DFT results

crystal	space group	system	measured	method	remark	work function Φ [eV]
Sr2Au	Pnnm	(001) face, 9.0 Å thick film	-	BLYP	-	2.4
CrSi2	Fddd	(001) surface, 10.5 Å film	CrSi2 (P6222): work function = 3.7 eV	DFT-PBEsol	-	4.6
La3Pd3Ge	Imm2	(010) surface, 6.5 Å film	-	DFT-PBEsol	-	3.3
CoNiCuAl3	P4mm	(110) surface, 8.1 Å film	-	DFT-PBEsol	-	4.8
Ta6RhPt5	Immm	(001) surface, 17.8 Å film	-	DFT (r2SCAN)	-	4.5
CaRhSb2	P4/nmm	(100) face, 4.3 Å thick film	-	hybrid DFT (HSE06)	-	4.5
TaCuGe	Pnma	(001) face, 14.7 Å thick film	-	HLE17	-	4.7
Au3InGaSb	-	(100)-oriented slab, approximately 8 Å thick, indexed in the ordered unit cell, with Pb on the outermost In sites	-	DFT (r2SCAN)	-	3.8
Nb3Ni2	I4/mmm	(110) surface, 6.8 Å film	-	AM05	-	3.9
Sc4Zr	I4/m	(110) surface, 5.1 Å film	-	DFT-PBEsol	-	3.1
PdNi5	P-62m	(10-10) surface, 3.8 Å film	-	DFT (r2SCAN)	-	4.3
ZrCoSi	Pnma	(010) surface, 5.7 Å film	-	DFT-PBEsol	-	4.3
ordered YAs0.5Sb0.5	-	(11-20)-oriented slab, approximately 8 Å thick, indexed in the ordered unit cell, with La on the outermost Y sites	-	DFT (LDA)	doubtful	3.2
Nb6NiCu	I4/mmm	(100) surface, 6.9 Å film	-	hybrid DFT (HSE06)	-	4.4
TiMoC2	R-3m	(10-10) face, 5.3 Å thick film	-	DFT-PBEsol	-	4.2
HfAgZn	P-6m2	(11-20) surface, 9.0 Å film	-	hybrid DFT (HSE06)	-	4.5